formula, space group, system, method, calculated energy gap [eV], lab value
ceria (CeO2), Fm-3m, on the r2SCAN structure, G0W0 from PBE, 3.43, band gap 3.19 eV
Na3GdF7, "P1, No. 1", -, DFT-HSE06, 2.56, -
SrMn2AsN2, "P-1, No. 2", -, DFT-HSE06, 0.67, -
Cs6AlS4, "P63mc, No. 186", -, DFT-HSE06, 1.00, -
Li3HfV2Se6, C2/m, -, DFT-HSE06, 1.18, -
K4NaCe3O8, R-3m, -, DFT-HSE06, 0.43, -
RbCe2S6, "Immm, No. 71", -, DFT-HSE06, 0.82, -
Hf2NiRuSb2, "I-42d, No. 122", -, GW (G0W0 from r2SCAN), 0.74, -
FeGa3, P42/mnm, on the r2SCAN structure, G0W0 from PBE, 0.59, -
Na2Ti6O13, "C2/m, No. 12", at the r2SCAN geometry, G0W0 from PBE, 4.71, band gap 3.5 eV (powder)
γ-CuBr, -, at the r2SCAN geometry, G0W0 from r2SCAN, 2.45, "band gap 3.05 eV (zinc blende, 298 K)"
wurtz-stannite Cu2MgSiS4, -, at the r2SCAN geometry, G0W0 from PBE, 3.16, band gap 3.2 eV (orthorhombic)